First-principles data

According to r2SCAN+rVV10, an isolated Au atom adsorbed at the B-type ledge of Pd(111) (triangular microfacet geometry) (remark: the slab's magnetism may be an artefact) has an E(step foot) − E(terrace) of -0.764 eV.

At the PBEsol level, one Rh adatom at the A step of Al(111), the step with a square microfacet (remark: the adatom is metastable, as it's lower once it enters or rearranges the surface) shows an E(step foot) − E(terrace) of -1.273 eV.

At the RPBE level, an isolated Fe atom adsorbed at the B-type ledge of Hf(0001) (triangular microfacet geometry) (remark: the adatom is metastable, as it's lower once it enters or rearranges the surface; functionals disagree on its spin) shows an E(step foot) − E(terrace) of -0.694 eV.

At the r2SCAN+rVV10 level, a Pt monomer at a close-packed step on Ni(100) shows an E(step foot) − E(terrace) of -0.416 eV.

At the PBEsol level, a single Pt adatom at a B step (with a triangular microfacet) of Au(111) (remark: the adatom is metastable, as it's lower once it enters or rearranges the surface) shows an E(step foot) − E(terrace) of -1.062 eV.

According to RPBE, one Ag adatom at the A step of Zr(0001), the step with a square microfacet (remark: the slab's magnetism may be an artefact) has an E(step foot) − E(terrace) of -0.288 eV.

At the PBEsol level, an isolated Cr atom adsorbed at the B-type ledge of Rh(111) (triangular microfacet geometry) shows an E(step foot) − E(terrace) of -0.781 eV.